Relaxed structures from a DFT study of these cases:
- a 2-atom Mo cluster on bare IrO2(110)
- a single Mo adatom on bare IrO2(110)
- a 3-atom Mo cluster on bare IrO2(110)
- a 4-atom Mo cluster on bare IrO2(110)
- a 5-atom Mo cluster on bare IrO2(110)
- a 6-atom Mo cluster on bare IrO2(110)

They can include metastable forms and reference structures, such as a clean host or a free molecule. Learned potentials proposed many of the starting structures, and made any amorphous part.

A slab (Ir36Mo3O72, net moment 1 μB), relaxed in r2SCAN+rVV10 with the first 36 atoms held:
111
Lattice="11.395 0 0 -4.3741 10.5221 0 0 0 27.2" pbc="T T F"
O 0 0 2
O 8.767 1.754 2
O 6.139 3.507 2
O 3.51 5.261 2
O 0.882 7.015 2
O -1.746 8.768 2
O 2.398 0.748 3.21
Ir 4.383 0.877 3.21
Ir 10.081 0.877 3.21
O 6.369 1.006 3.21
O -0.23 2.501 3.21
Ir 1.755 2.63 3.21
Ir 7.453 2.63 3.21
O 3.741 2.76 3.21
O 8.536 4.255 3.21
Ir -0.873 4.384 3.21
Ir 4.824 4.384 3.21
O 1.112 4.514 3.21
O 5.908 6.008 3.21
Ir 2.196 6.138 3.21
Ir 7.894 6.138 3.21
O -1.516 6.267 3.21
O 3.28 7.762 3.21
Ir -0.432 7.892 3.21
Ir 5.266 7.892 3.21
O 7.251 8.021 3.21
O 0.652 9.516 3.21
Ir -3.06 9.645 3.21
Ir 2.638 9.645 3.21
O 4.623 9.775 3.21
O 0 0 4.419
O 8.767 1.754 4.419
O 6.139 3.507 4.419
O 3.51 5.261 4.419
O 0.882 7.015 4.419
O -1.746 8.768 4.419
O 4.485 1.058 5.123
O 1.894 2.845 5.127
O -0.728 4.594 5.127
O 8.022 6.301 5.123
O 5.388 8.06 5.115
O 2.746 9.823 5.114
Ir 5.739 0.057 6.327
O 2.02 0.196 6.282
Ir 3.107 1.82 6.342
O -0.601 1.946 6.288
Ir 0.485 3.572 6.347
O 8.172 3.694 6.282
Ir -2.14 5.321 6.342
O 5.541 5.45 6.287
Ir 6.616 7.075 6.327
O 2.91 7.207 6.272
Ir 3.988 8.823 6.317
O 0.278 8.962 6.287
Ir 0.039 0.062 6.364
O 6.822 1.68 6.43
Ir 8.809 1.813 6.364
Ir 6.19 3.566 6.371
O 1.569 5.198 6.448
Ir 3.557 5.325 6.37
Ir 0.923 7.082 6.37
O 7.699 8.698 6.43
Ir -1.712 8.838 6.371
O 5.073 10.449 6.414
O 4.2 3.439 6.451
O -1.065 6.952 6.451
O 5.254 7.867 7.522
O 2.619 9.625 7.522
O 4.332 0.792 7.555
O 1.703 2.55 7.568
O -0.928 4.305 7.568
O 7.836 6.058 7.555
O 0.114 0.139 8.33
O 8.851 1.913 8.33
O 6.25 3.649 8.341
O 3.614 5.408 8.326
O 0.979 7.167 8.326
O -1.658 8.926 8.341
Ir 4.465 1.045 9.465
Ir 10.215 1.078 9.491
Ir 1.862 2.798 9.473
O 3.843 2.918 9.515
Ir -0.759 4.547 9.474
O 1.214 4.665 9.522
Ir 2.286 6.272 9.547
Ir 8.018 6.277 9.465
O -1.409 6.422 9.515
O 4.729 9.933 9.471
O 2.493 0.906 9.644
O 6.433 1.17 9.598
Ir 7.519 2.792 9.589
O 8.646 4.404 9.644
Ir 4.928 4.541 9.568
O 3.375 7.904 9.597
Ir -0.327 8.048 9.568
Ir 5.421 8.007 9.552
O 7.378 8.143 9.598
Ir -2.937 9.768 9.589
Ir 2.684 9.833 9.552
O -0.103 2.692 9.701
O 6.036 6.149 9.665
O 0.733 9.687 9.665
O 3.595 5.405 10.729
O 0.983 7.148 10.729
O 6.209 3.642 10.756
O -1.648 8.885 10.756
O 0.076 0.167 10.906
O 8.892 1.888 10.906
Mo 4.176 9.105 11.341
Mo 9.915 0.628 11.969
Mo 4.685 9.868 13.676

A slab (Ir36Mo3O72, net moment 4.4 μB), relaxed in r2SCAN+rVV10 with the first 36 atoms held:
111
Lattice="11.395 0 0 -4.3741 10.5221 0 0 0 27.2" pbc="T T F"
O 0 0 2
O 8.767 1.754 2
O 6.139 3.507 2
O 3.51 5.261 2
O 0.882 7.015 2
O -1.746 8.768 2
O 2.398 0.748 3.21
Ir 4.383 0.877 3.21
Ir 10.081 0.877 3.21
O 6.369 1.006 3.21
O -0.23 2.501 3.21
Ir 1.755 2.63 3.21
Ir 7.453 2.63 3.21
O 3.741 2.76 3.21
O 8.536 4.255 3.21
Ir -0.873 4.384 3.21
Ir 4.824 4.384 3.21
O 1.112 4.514 3.21
O 5.908 6.008 3.21
Ir 2.196 6.138 3.21
Ir 7.894 6.138 3.21
O -1.516 6.267 3.21
O 3.28 7.762 3.21
Ir -0.432 7.892 3.21
Ir 5.266 7.892 3.21
O 7.251 8.021 3.21
O 0.652 9.516 3.21
Ir -3.06 9.645 3.21
Ir 2.638 9.645 3.21
O 4.623 9.775 3.21
O 0 0 4.419
O 8.767 1.754 4.419
O 6.139 3.507 4.419
O 3.51 5.261 4.419
O 0.882 7.015 4.419
O -1.746 8.768 4.419
O 4.49 1.03 5.118
O 1.858 2.817 5.12
O -0.796 4.551 5.127
O 8.014 6.335 5.132
O 5.394 8.051 5.134
O 2.764 9.78 5.123
Ir 5.749 0.041 6.319
O 2.016 0.196 6.289
Ir 3.1 1.812 6.322
O -0.607 1.958 6.278
Ir 0.473 3.578 6.333
Ir 6.188 3.578 6.317
O 8.176 3.707 6.274
O 5.539 5.462 6.274
O 2.917 7.201 6.306
O 0.289 8.95 6.286
Ir 0.023 0.074 6.365
O 6.823 1.682 6.407
Ir 8.812 1.818 6.376
O 4.2 3.436 6.412
O 1.567 5.188 6.436
Ir -2.147 5.338 6.354
Ir 3.557 5.322 6.387
O -1.055 6.95 6.435
Ir 0.935 7.069 6.382
Ir 6.625 7.083 6.364
Ir -1.703 8.829 6.36
Ir 3.997 8.823 6.353
O 5.066 10.455 6.426
O 7.701 8.71 6.453
O 4.379 0.82 7.499
O 1.728 2.665 7.533
O -0.906 4.346 7.58
O 7.893 6.133 7.596
O 5.229 7.844 7.601
O 2.623 9.592 7.558
O 6.367 3.86 8.211
O 0.006 0.137 8.338
O 8.915 1.923 8.346
O -1.68 8.828 8.312
O 3.616 5.456 8.373
O 0.989 7.118 8.379
O 2.472 0.855 9.329
O 6.444 1.155 9.297
O 3.837 2.882 9.307
Ir 4.466 0.972 9.494
Ir 7.487 2.924 9.492
Ir -0.788 4.526 9.511
Ir 5.063 4.495 9.504
Ir 7.992 6.304 9.523
Ir 5.314 8.015 9.538
Ir -3.043 9.701 9.468
Ir 10.142 1.008 9.63
Ir 1.811 2.764 9.558
O 1.178 4.62 9.647
Ir 2.249 6.234 9.644
O -1.413 6.415 9.572
Ir -0.32 8.02 9.592
O 7.285 8.143 9.603
O 0.746 9.62 9.597
Ir 2.721 9.764 9.591
O 4.701 9.889 9.66
O -0.175 2.651 9.757
O 8.629 4.455 9.787
O 6.035 6.144 9.774
O 3.337 7.894 9.804
O 0.922 7.117 10.796
O -1.659 9.087 10.812
O 0.253 0.205 10.867
O 8.511 1.773 10.884
O 3.603 4.915 10.917
Mo 6.574 1.465 11.234
Mo 2.3 0.654 11.256
Mo 4.005 3.006 11.282
O 5.331 2.251 12.459

A slab (Ir36Mo3O72, net moment 0.6 μB), relaxed in RPBE with the first 36 atoms held:
111
Lattice="11.395 0 0 -4.3741 10.5221 0 0 0 27.2" pbc="T T F"
O 0 0 2
O 8.767 1.754 2
O 6.139 3.507 2
O 3.51 5.261 2
O 0.882 7.015 2
O -1.746 8.768 2
O 2.398 0.748 3.21
Ir 4.383 0.877 3.21
Ir 10.081 0.877 3.21
O 6.369 1.006 3.21
O -0.23 2.501 3.21
Ir 1.755 2.63 3.21
Ir 7.453 2.63 3.21
O 3.741 2.76 3.21
O 8.536 4.255 3.21
Ir -0.873 4.384 3.21
Ir 4.824 4.384 3.21
O 1.112 4.514 3.21
O 5.908 6.008 3.21
Ir 2.196 6.138 3.21
Ir 7.894 6.138 3.21
O -1.516 6.267 3.21
O 3.28 7.762 3.21
Ir -0.432 7.892 3.21
Ir 5.266 7.892 3.21
O 7.251 8.021 3.21
O 0.652 9.516 3.21
Ir -3.06 9.645 3.21
Ir 2.638 9.645 3.21
O 4.623 9.775 3.21
O 0 0 4.419
O 8.767 1.754 4.419
O 6.139 3.507 4.419
O 3.51 5.261 4.419
O 0.882 7.015 4.419
O -1.746 8.768 4.419
O 4.497 1.076 5.192
O 1.891 2.809 5.192
O -0.732 4.532 5.172
O 8.029 6.325 5.165
O 5.39 8.097 5.171
O 2.723 9.826 5.176
Ir 0.026 0.052 6.424
Ir 5.712 0.054 6.437
O 2.017 0.184 6.368
Ir 8.797 1.8 6.437
O -0.608 1.935 6.353
Ir 0.487 3.546 6.439
O 8.156 3.688 6.368
Ir -2.146 5.3 6.396
Ir 3.548 5.305 6.447
O 5.534 5.439 6.373
Ir 0.913 7.061 6.442
Ir 6.608 7.059 6.402
O 2.903 7.192 6.372
Ir -1.715 8.818 6.42
Ir 3.971 8.815 6.408
O 0.267 8.949 6.355
O 6.808 1.666 6.522
Ir 3.099 1.801 6.459
O 4.182 3.422 6.533
Ir 6.166 3.549 6.452
O 1.561 5.173 6.527
O -1.07 6.926 6.481
O 7.69 8.688 6.468
O 5.056 10.439 6.488
O 7.939 6.127 7.622
O 5.24 7.917 7.645
O 4.347 0.835 7.733
O 1.72 2.58 7.736
O -0.917 4.308 7.677
O 2.563 9.551 7.673
O 0.073 0.167 8.428
O -1.625 8.924 8.429
O 8.853 1.865 8.473
O 6.157 3.519 8.497
O 3.56 5.319 8.501
O 0.922 7.101 8.477
O 7.321 8.113 9.409
O 5.995 6.066 9.578
Ir 2.671 9.743 9.637
Ir -2.953 9.806 9.63
Ir 4.434 0.978 9.726
Ir 1.809 2.717 9.73
Ir -0.783 4.448 9.651
Ir 8.027 6.218 9.678
Ir 5.297 7.966 9.715
Ir 10.105 0.942 9.765
O 6.421 1.077 9.795
Ir 7.533 2.671 9.779
Ir 4.844 4.428 9.754
O 1.178 4.601 9.824
O -1.419 6.324 9.785
Ir 2.227 6.256 9.782
O 3.311 7.878 9.834
Ir -0.379 7.965 9.769
O 4.638 9.857 9.766
O -0.175 2.569 9.873
O 8.639 4.314 9.858
O 0.692 9.611 9.864
O 2.47 0.861 9.991
O 3.762 2.836 9.963
O 8.819 1.787 10.992
O 0.92 7.114 10.99
O -1.955 8.699 11.028
O 3.712 5.619 11.108
O 6.976 10.307 11.092
O 6.138 3.462 11.165
Mo 7.284 8.327 11.386
Mo 6.531 5.395 11.474
Mo 5.012 6.885 12.146

A slab (Ir36Mo3O72), relaxed in PBEsol with the first 36 atoms held:
111
Lattice="11.395 0 0 -4.3741 10.5221 0 0 0 27.2" pbc="T T F"
O 0 0 2
O 8.767 1.754 2
O 6.139 3.507 2
O 3.51 5.261 2
O 0.882 7.015 2
O -1.746 8.768 2
O 2.398 0.748 3.21
Ir 4.383 0.877 3.21
Ir 10.081 0.877 3.21
O 6.369 1.006 3.21
O -0.23 2.501 3.21
Ir 1.755 2.63 3.21
Ir 7.453 2.63 3.21
O 3.741 2.76 3.21
O 8.536 4.255 3.21
Ir -0.873 4.384 3.21
Ir 4.824 4.384 3.21
O 1.112 4.514 3.21
O 5.908 6.008 3.21
Ir 2.196 6.138 3.21
Ir 7.894 6.138 3.21
O -1.516 6.267 3.21
O 3.28 7.762 3.21
Ir -0.432 7.892 3.21
Ir 5.266 7.892 3.21
O 7.251 8.021 3.21
O 0.652 9.516 3.21
Ir -3.06 9.645 3.21
Ir 2.638 9.645 3.21
O 4.623 9.775 3.21
O 0 0 4.419
O 8.767 1.754 4.419
O 6.139 3.507 4.419
O 3.51 5.261 4.419
O 0.882 7.015 4.419
O -1.746 8.768 4.419
O 4.509 1.096 5.145
O 1.901 2.825 5.146
O -0.721 4.549 5.13
O 8.039 6.337 5.123
O 5.402 8.111 5.125
O 2.732 9.844 5.131
O 2.024 0.192 6.295
O -0.604 1.943 6.282
O 8.163 3.697 6.294
Ir -2.134 5.311 6.315
O 5.541 5.449 6.299
Ir 6.619 7.072 6.315
O 2.909 7.201 6.292
Ir 3.976 8.83 6.317
O 0.274 8.957 6.281
Ir 0.034 0.066 6.36
Ir 5.721 0.065 6.35
Ir 3.107 1.814 6.37
Ir 8.806 1.812 6.373
Ir 0.493 3.559 6.354
Ir 6.175 3.562 6.383
Ir 3.555 5.318 6.377
O -1.057 6.94 6.416
Ir 0.923 7.072 6.375
O 7.702 8.705 6.399
Ir -1.705 8.829 6.355
O 5.066 10.454 6.421
O 6.818 1.681 6.451
O 4.193 3.438 6.463
O 1.571 5.188 6.456
O 7.947 6.137 7.5
O 5.242 7.925 7.508
O 2.559 9.545 7.542
O 4.348 0.833 7.595
O 1.717 2.575 7.599
O -0.92 4.304 7.551
O 0.085 0.188 8.314
O 8.874 1.891 8.349
O 0.939 7.123 8.348
O -1.601 8.947 8.308
O 6.177 3.544 8.366
O 3.57 5.349 8.367
O 7.341 8.146 9.206
O 6.012 6.102 9.371
Ir 4.456 1.009 9.542
Ir 1.829 2.749 9.546
Ir -0.762 4.48 9.485
Ir 8.048 6.258 9.505
Ir 5.314 8 9.51
Ir -2.929 9.829 9.465
Ir 2.69 9.777 9.469
Ir 10.126 0.967 9.595
O 6.438 1.105 9.624
Ir 7.549 2.705 9.598
Ir 4.862 4.459 9.568
O 1.196 4.626 9.647
Ir 2.25 6.286 9.599
O -1.402 6.354 9.609
O 3.334 7.911 9.642
Ir -0.359 7.999 9.591
O 4.652 9.884 9.586
O -0.153 2.601 9.687
O 8.656 4.357 9.665
O 0.716 9.644 9.669
O 2.493 0.892 9.776
O 3.782 2.863 9.758
O 8.835 1.824 10.775
O 0.946 7.147 10.77
O -1.907 8.729 10.78
O 6.982 10.292 10.831
O 6.159 3.508 10.919
O 3.753 5.663 10.867
Mo 6.543 5.427 11.239
Mo 7.259 8.301 11.166
Mo 5.038 6.936 11.881

A slab (Ir36Mo3O72, net moment 2 μB), relaxed in RPBE with the first 36 atoms held:
111
Lattice="11.395 0 0 -4.3741 10.5221 0 0 0 27.2" pbc="T T F"
O 0 0 2
O 8.767 1.754 2
O 6.139 3.507 2
O 3.51 5.261 2
O 0.882 7.015 2
O -1.746 8.768 2
O 2.398 0.748 3.21
Ir 4.383 0.877 3.21
Ir 10.081 0.877 3.21
O 6.369 1.006 3.21
O -0.23 2.501 3.21
Ir 1.755 2.63 3.21
Ir 7.453 2.63 3.21
O 3.741 2.76 3.21
O 8.536 4.255 3.21
Ir -0.873 4.384 3.21
Ir 4.824 4.384 3.21
O 1.112 4.514 3.21
O 5.908 6.008 3.21
Ir 2.196 6.138 3.21
Ir 7.894 6.138 3.21
O -1.516 6.267 3.21
O 3.28 7.762 3.21
Ir -0.432 7.892 3.21
Ir 5.266 7.892 3.21
O 7.251 8.021 3.21
O 0.652 9.516 3.21
Ir -3.06 9.645 3.21
Ir 2.638 9.645 3.21
O 4.623 9.775 3.21
O 0 0 4.419
O 8.767 1.754 4.419
O 6.139 3.507 4.419
O 3.51 5.261 4.419
O 0.882 7.015 4.419
O -1.746 8.768 4.419
O 4.482 1.05 5.175
O 1.885 2.831 5.181
O -0.738 4.581 5.181
O 8.016 6.295 5.175
O 5.388 8.06 5.168
O 2.747 9.823 5.168
Ir 0.026 0.047 6.435
Ir 5.732 0.039 6.414
O 2.012 0.184 6.361
Ir 3.098 1.805 6.426
Ir 8.8 1.796 6.435
O -0.609 1.934 6.365
Ir 6.181 3.549 6.441
Ir 0.474 3.557 6.431
O 8.165 3.682 6.362
Ir -2.151 5.307 6.426
Ir 3.547 5.308 6.44
O 5.532 5.438 6.367
Ir 0.912 7.066 6.44
Ir 6.602 7.062 6.415
O 2.902 7.195 6.351
Ir -1.724 8.823 6.441
Ir 3.978 8.808 6.408
O 0.27 8.95 6.367
O 6.813 1.663 6.496
O 4.189 3.421 6.521
O 1.558 5.181 6.519
O -1.077 6.935 6.521
O 7.687 8.683 6.496
O 5.062 10.433 6.479
O 4.335 0.795 7.68
O 1.701 2.546 7.69
O -0.93 4.302 7.69
O 7.837 6.062 7.68
O 5.267 7.882 7.653
O 2.628 9.642 7.653
O 0.079 0.1 8.464
O 8.829 1.865 8.464
O 6.222 3.6 8.475
O 3.587 5.362 8.453
O 0.946 7.124 8.453
O -1.693 8.881 8.475
Ir 4.436 0.982 9.647
Ir 7.971 6.227 9.647
Ir 10.182 1.028 9.688
Ir 1.828 2.74 9.65
O 3.808 2.857 9.718
Ir -0.8 4.494 9.65
Ir 4.89 4.483 9.749
O 1.176 4.609 9.711
Ir 2.249 6.216 9.72
O -1.452 6.367 9.718
Ir -0.366 7.99 9.749
O 4.697 9.885 9.703
O 2.463 0.854 9.846
O 6.401 1.115 9.821
Ir 7.485 2.739 9.774
O 8.61 4.356 9.846
O 3.335 7.844 9.797
Ir 5.372 7.958 9.78
O 7.339 8.093 9.821
Ir -2.973 9.716 9.774
Ir 2.658 9.769 9.78
O -0.135 2.644 9.897
O 5.996 6.096 9.884
O 0.699 9.631 9.884
O 3.548 5.338 10.937
O 0.94 7.079 10.937
O 6.174 3.59 10.973
O -1.683 8.833 10.973
O 0.055 0.127 11.129
O 8.863 1.853 11.129
Mo 4.151 9.067 11.615
Mo 9.887 0.586 12.23
Mo 4.673 9.85 13.963

A slab (Ir36Mo3O72, net moment 1.6 μB), relaxed in PBEsol with the first 36 atoms held:
111
Lattice="11.395 0 0 -4.3741 10.5221 0 0 0 27.2" pbc="T T F"
O 0 0 2
O 8.767 1.754 2
O 6.139 3.507 2
O 3.51 5.261 2
O 0.882 7.015 2
O -1.746 8.768 2
O 2.398 0.748 3.21
Ir 4.383 0.877 3.21
Ir 10.081 0.877 3.21
O 6.369 1.006 3.21
O -0.23 2.501 3.21
Ir 1.755 2.63 3.21
Ir 7.453 2.63 3.21
O 3.741 2.76 3.21
O 8.536 4.255 3.21
Ir -0.873 4.384 3.21
Ir 4.824 4.384 3.21
O 1.112 4.514 3.21
O 5.908 6.008 3.21
Ir 2.196 6.138 3.21
Ir 7.894 6.138 3.21
O -1.516 6.267 3.21
O 3.28 7.762 3.21
Ir -0.432 7.892 3.21
Ir 5.266 7.892 3.21
O 7.251 8.021 3.21
O 0.652 9.516 3.21
Ir -3.06 9.645 3.21
Ir 2.638 9.645 3.21
O 4.623 9.775 3.21
O 0 0 4.419
O 8.767 1.754 4.419
O 6.139 3.507 4.419
O 3.51 5.261 4.419
O 0.882 7.015 4.419
O -1.746 8.768 4.419
O 4.495 1.071 5.132
O 1.898 2.851 5.137
O -0.724 4.6 5.137
O 8.03 6.315 5.132
O 5.398 8.077 5.125
O 2.759 9.84 5.125
Ir 5.737 0.056 6.329
O 2.02 0.193 6.286
Ir 3.106 1.819 6.343
O -0.602 1.943 6.292
Ir 0.483 3.57 6.347
O 8.169 3.692 6.287
Ir -2.142 5.32 6.343
O 5.538 5.448 6.291
Ir 6.616 7.073 6.329
O 2.908 7.205 6.278
Ir 3.987 8.821 6.319
O 0.278 8.958 6.293
Ir 0.039 0.059 6.367
O 6.822 1.681 6.434
Ir 8.807 1.812 6.367
Ir 6.187 3.564 6.374
Ir 3.555 5.323 6.373
Ir 0.922 7.079 6.373
O 7.702 8.698 6.434
Ir -1.711 8.835 6.374
O 5.074 10.45 6.418
O 4.198 3.439 6.456
O 1.569 5.197 6.454
O -1.064 6.95 6.456
O 5.259 7.874 7.524
O 2.624 9.632 7.524
O 4.331 0.794 7.55
O 1.704 2.551 7.562
O -0.927 4.307 7.562
O 7.837 6.058 7.551
O 0.107 0.127 8.333
O 8.844 1.903 8.333
O 6.239 3.637 8.345
O 3.6 5.39 8.332
O 0.968 7.149 8.332
O -1.666 8.91 8.345
Ir 4.458 1.039 9.475
Ir 10.208 1.067 9.498
Ir 1.854 2.788 9.481
Ir -0.766 4.535 9.481
Ir 8.015 6.269 9.475
O 4.722 9.923 9.497
O 6.421 1.163 9.63
Ir 7.518 2.784 9.591
O 3.828 2.905 9.561
Ir 4.923 4.533 9.569
O 1.203 4.649 9.563
Ir 2.279 6.261 9.554
O -1.415 6.404 9.561
O 3.372 7.9 9.615
Ir -0.332 8.039 9.569
Ir 5.42 7.999 9.552
O 7.377 8.129 9.63
Ir -2.944 9.764 9.591
Ir 2.678 9.829 9.552
O 2.489 0.902 9.65
O -0.11 2.682 9.685
O 8.644 4.398 9.65
O 6.037 6.146 9.674
O 0.729 9.688 9.673
O 3.598 5.404 10.727
O 0.98 7.15 10.727
O 6.21 3.644 10.752
O -1.648 8.886 10.752
O 0.074 0.167 10.861
O 8.893 1.886 10.861
Mo 4.161 9.082 11.36
Mo 9.883 0.581 11.994
Mo 4.699 9.888 13.637

A slab (Ir36Mo4O72, net moment 1 μB), relaxed in r2SCAN+rVV10 with the first 36 atoms held:
112
Lattice="11.395 0 0 -4.3741 10.5221 0 0 0 27.2" pbc="T T F"
O 0 0 2
O 8.767 1.754 2
O 6.139 3.507 2
O 3.51 5.261 2
O 0.882 7.015 2
O -1.746 8.768 2
O 2.398 0.748 3.21
Ir 4.383 0.877 3.21
Ir 10.081 0.877 3.21
O 6.369 1.006 3.21
O -0.23 2.501 3.21
Ir 1.755 2.63 3.21
Ir 7.453 2.63 3.21
O 3.741 2.76 3.21
O 8.536 4.255 3.21
Ir -0.873 4.384 3.21
Ir 4.824 4.384 3.21
O 1.112 4.514 3.21
O 5.908 6.008 3.21
Ir 2.196 6.138 3.21
Ir 7.894 6.138 3.21
O -1.516 6.267 3.21
O 3.28 7.762 3.21
Ir -0.432 7.892 3.21
Ir 5.266 7.892 3.21
O 7.251 8.021 3.21
O 0.652 9.516 3.21
Ir -3.06 9.645 3.21
Ir 2.638 9.645 3.21
O 4.623 9.775 3.21
O 0 0 4.419
O 8.767 1.754 4.419
O 6.139 3.507 4.419
O 3.51 5.261 4.419
O 0.882 7.015 4.419
O -1.746 8.768 4.419
O 4.523 1.021 5.128
O 1.879 2.788 5.113
O -0.773 4.555 5.109
O 7.964 6.302 5.117
O 5.376 8.086 5.133
O 2.769 9.829 5.14
O 2.027 0.187 6.28
Ir 3.12 1.801 6.323
O -0.598 1.946 6.296
Ir 0.485 3.572 6.311
O 8.17 3.696 6.287
Ir -2.154 5.327 6.308
O 5.536 5.448 6.293
Ir 6.605 7.08 6.345
O 2.916 7.202 6.296
O 0.287 8.953 6.29
Ir 0.04 0.057 6.365
Ir 5.743 0.053 6.368
Ir 8.812 1.812 6.38
O 4.204 3.427 6.43
Ir 6.19 3.564 6.37
O 1.573 5.193 6.387
Ir 3.558 5.318 6.367
O -1.063 6.947 6.414
Ir 0.933 7.075 6.362
O 7.702 8.698 6.435
Ir -1.701 8.827 6.358
Ir 3.99 8.829 6.371
O 6.826 1.68 6.463
O 5.076 10.453 6.461
O 1.766 2.602 7.504
O -0.892 4.42 7.503
O 7.852 6.076 7.538
O 4.304 0.774 7.581
O 5.237 7.843 7.598
O 2.609 9.597 7.615
O 0.083 0.074 8.323
O 6.286 3.647 8.338
O 3.669 5.435 8.329
O 1.023 7.209 8.32
O -1.631 8.908 8.307
O 8.86 1.874 8.355
O 1.247 4.679 9.117
Ir 8 6.289 9.447
Ir 4.568 1.021 9.509
Ir 10.194 0.975 9.529
O -0.104 2.67 9.473
Ir 1.922 2.838 9.479
O 3.919 2.892 9.487
Ir -0.724 4.579 9.486
Ir 2.318 6.285 9.513
O -1.419 6.446 9.515
Ir 5.369 8.026 9.532
Ir -2.934 9.731 9.545
Ir 2.779 9.783 9.546
O 6.528 1.153 9.646
Ir 7.587 2.822 9.608
O 8.662 4.444 9.65
Ir 4.974 4.501 9.569
O 6.023 6.141 9.644
Ir -0.327 8.06 9.553
O 7.35 8.139 9.572
O 2.525 0.894 9.739
O 0.791 9.663 9.687
O 4.742 9.893 9.724
O 3.399 7.9 9.755
O 6.245 3.638 10.771
O 3.464 5.175 10.845
O 0.866 6.954 10.816
O -1.638 8.892 10.752
O 0.217 0.248 10.851
O 9.099 2.102 10.913
Mo -0.534 2.894 11.434
Mo 1.586 1.511 11.584
Mo 2.107 4.056 11.824
Mo 0.272 5.288 11.823

A slab (Ir36Mo4O72, net moment 0.4 μB), relaxed in r2SCAN+rVV10 with the first 36 atoms held:
112
Lattice="11.395 0 0 -4.3741 10.5221 0 0 0 27.2" pbc="T T F"
O 0 0 2
O 8.767 1.754 2
O 6.139 3.507 2
O 3.51 5.261 2
O 0.882 7.015 2
O -1.746 8.768 2
O 2.398 0.748 3.21
Ir 4.383 0.877 3.21
Ir 10.081 0.877 3.21
O 6.369 1.006 3.21
O -0.23 2.501 3.21
Ir 1.755 2.63 3.21
Ir 7.453 2.63 3.21
O 3.741 2.76 3.21
O 8.536 4.255 3.21
Ir -0.873 4.384 3.21
Ir 4.824 4.384 3.21
O 1.112 4.514 3.21
O 5.908 6.008 3.21
Ir 2.196 6.138 3.21
Ir 7.894 6.138 3.21
O -1.516 6.267 3.21
O 3.28 7.762 3.21
Ir -0.432 7.892 3.21
Ir 5.266 7.892 3.21
O 7.251 8.021 3.21
O 0.652 9.516 3.21
Ir -3.06 9.645 3.21
Ir 2.638 9.645 3.21
O 4.623 9.775 3.21
O 0 0 4.419
O 8.767 1.754 4.419
O 6.139 3.507 4.419
O 3.51 5.261 4.419
O 0.882 7.015 4.419
O -1.746 8.768 4.419
O 4.253 0.715 5.114
O 1.627 2.499 5.128
O -1.01 4.2 5.138
O 7.785 5.943 5.133
O 5.192 7.712 5.112
O 2.536 9.479 5.103
O 6.733 1.568 6.291
Ir 3.022 1.704 6.327
O 4.111 3.322 6.288
O 1.476 5.079 6.292
O -1.149 6.828 6.302
Ir 6.558 6.952 6.341
O 7.63 8.584 6.295
Ir 3.924 8.702 6.292
O 4.994 10.336 6.275
Ir 1.279 10.465 6.306
O 1.939 0.081 6.428
Ir 8.72 1.698 6.378
Ir 0.393 3.457 6.362
Ir 6.096 3.452 6.368
Ir 3.464 5.207 6.36
Ir 9.168 5.201 6.37
O 5.457 5.335 6.434
Ir 0.832 6.956 6.371
O 2.827 7.088 6.412
Ir -1.786 8.713 6.369
O 0.199 8.84 6.408
Ir 6.973 10.469 6.369
O -0.689 1.83 6.452
O 8.081 3.579 6.459
O 4.357 0.871 7.518
O 5.321 7.971 7.527
O 2.689 9.651 7.469
O 1.825 2.729 7.568
O -0.851 4.427 7.609
O 7.928 6.201 7.597
O 6.057 3.43 8.333
O 3.404 5.15 8.315
O 0.732 6.811 8.349
O 6.892 10.399 8.336
O 8.674 1.643 8.36
O -1.866 8.616 8.352
O 0.568 9.347 9.299
Ir 5.187 7.733 9.434
Ir 2.616 9.491 9.434
O 2.225 0.635 9.511
Ir 4.212 0.716 9.512
O 6.264 0.85 9.485
Ir 1.578 2.498 9.482
Ir -1.014 4.25 9.54
Ir 7.774 6.001 9.525
O 3.217 7.583 9.506
Ir 9.972 0.716 9.603
O -0.378 2.369 9.63
Ir 7.346 2.543 9.552
Ir 4.692 4.29 9.553
O 5.801 5.883 9.565
Ir 2.089 5.95 9.579
Ir -0.595 7.702 9.553
O 7.151 7.896 9.635
Ir -3.202 9.544 9.585
O 4.557 9.601 9.616
O 3.593 2.632 9.712
O 8.416 4.143 9.715
O 0.976 4.36 9.666
O -1.672 6.117 9.772
O 3.406 5.12 10.765
O 6.922 10.412 10.777
O 8.484 1.475 10.92
O 5.948 3.325 10.867
O 0.706 6.741 10.935
O -1.739 8.896 10.884
Mo 1.147 8.64 11.165
Mo 6.678 0.74 11.443
Mo 4.664 1.993 11.677
Mo -0.403 10.068 11.9
